First-principles data

- HZO (space group P21), sodium at the hafnium position, chemically ordered alloy: G0W0@r2SCAN + r2SCAN relaxation energies (remark: the host's gap may be too narrow; the carriers probably lie mostly on the host's atoms; not converged with the cell's size; not checked against measurements) ε(3-/-) − E_v 1.44 eV
- boron carbide (space group Cm), interstitial tantalum: G0W0@r2SCAN + r2SCAN relaxation energies (remark: a lower state may be missing; spin-orbit coupling matters here, and is left out; less sure for a partly filled d or f shell; a charge may not be stable; the host's gap may be too narrow; not converged with the cell's size; not checked against measurements) ε(0/+) − E_v 2.40 eV, ε(-/0) − E_v 2.48 eV
- rock-salt magnesia, copper at the magnesium position, lowest formation energy configuration for each q: r2SCAN meta-GGA (remark: not checked against measurements) ε(0/+) − E_v 1.18 eV, ∂(ε(+1/0) − E_VBM)/∂P 8 meV/GPa, linear pressure coefficient of E_CBM − ε(+1/0) 53 meV/GPa
- diamond cubic silicon (space group Fd-3m), interstitial tungsten, total magnetization (μB): 1 for q = +1, 0 for q = 0: r2SCAN meta-GGA (remark: this method missed its lab check) ε(0/+) − E_v 0.12 eV, E_c − ε(0/+) 0.65 eV [experiment: Si (Fd-3m): defect level above the valence band 0.4 eV (for W, donor, interstitial W, DLTS)]
- bixbyite indium(III) oxide, selenium at the oxygen position: HSE06 hybrid DFT (remark: the host's gap may be too narrow) ε(2+/4+) − E_v 1.13 eV, E_c − ε(2+/4+) 1.48 eV, ε(0/2+) − E_v 1.68 eV, E_c − ε(0/2+) 0.93 eV
- monoclinic hafnia (space group P21/c), interstitial hafnium, lowest formation energy configuration for each q: HSEsol (remark: not checked against measurements) ε(2+/3+) − E_v 3.85 eV, ∂(ε(+3/+2) − E_VBM)/∂P -13 meV/GPa, linear pressure coefficient of E_CBM − ε(+3/+2) 24 meV/GPa
- zinc-blende InP (space group F-43m), vacancy of In next to a vacancy of P, in its lowest form at each charge: r2SCAN meta-GGA ε(2-/0) − E_v 0.62 eV, ∂(ε(0/-2) − E_VBM)/∂P -91 meV/GPa, linear pressure coefficient of E_CBM − ε(0/-2) 177 meV/GPa
- isolated H adatom on an unsupported MoSi2N4 monolayer: HSE06 hybrid DFT (remark: depends on the cell's size; one charge is never the lowest in HSE06 (negative U); such values missed their lab check) ε(-/0) − E_v 0.94 eV, E_c − ε(-/0) 1.34 eV, CTL (0/-1) w.r.t. vacuum -4.85 eV
- adsorbed Ti adatom on a free-standing single puckered layer of SnS: HSE06 hybrid DFT (remark: the same atoms are lower as another defect; such values missed their lab check) ε(-/+) − E_v 1.26 eV, E_c − ε(-/+) 0.97 eV, CTL (+1/-1) w.r.t. vacuum -3.95 eV
- 4H-silicon carbide (space group P63mc), fluorine at the carbon position, at the k site of C, total magnetic moment 1 μ_B for q = +2 and 0 μ_B for q = +1: r2SCAN meta-GGA (remark: one charge is never the lowest (negative U); this method missed its lab check) ε(+/2+) − E_v 0.68 eV, E_c − ε(+/2+) 1.93 eV
- wurtzite gallium(III) nitride (space group P63mc), interstitial iridium, total magnetization (μB): 0 for q = +1, 1 for q = 0: r2SCAN meta-GGA (remark: this method missed its lab check) ε(0/+) − E_v 1.63 eV, E_c − ε(0/+) 0.73 eV
- alpha-quartz silicon dioxide, interstitial copper, total magnetization (μB): 0 for q = +1, 1 for q = 0: r2SCAN meta-GGA (remark: one charge is never the lowest (negative U); this method missed its lab check) ε(0/+) − E_v 5.47 eV, E_c − ε(0/+) 1.13 eV
- 3R-MoS2 (space group R3m), interstitial Cu: r2SCAN+rVV10 with HSE06 band edges + a hydrogenic model with r2SCAN's band mass (remark: a lower state may be missing; less sure for a partly filled d or f shell) ε(0/+) − E_v 1.35 eV, E_c − ε(0/+) 0.08 eV
- Pt on Mo's site in free-standing monolayer 2H-MoSe2: HSE06 hybrid DFT (remark: the defect holds the carrier little better than the perfect sheet does; such values missed their lab check) ε(2-/-) − E_v 2.12 eV, E_c − ε(2-/-) -0.14 eV, CTL (-1/-2) w.r.t. vacuum -3.60 eV
- interstitial N inside the layer in free-standing monolayer ZrNCl (β): HSE06 hybrid DFT (remark: such values missed their lab check) ε(-/+) − E_v 1.50 eV, E_c − ε(-/+) 1.39 eV, CTL (+1/-1) w.r.t. vacuum -5.92 eV
- ceria (cerium dioxide) (space group Fm-3m), interstitial chromium: r2SCAN with HSE06 band edges (remark: a lower state may be missing; less sure for a partly filled d or f shell; r2SCAN misplaces the host's 4f levels; a charge may not be stable; an unsure finite-size correction; the host's gap may be too narrow) ε(5+/6+) − E_v 0.04 eV, E_c − ε(5+/6+) 3.58 eV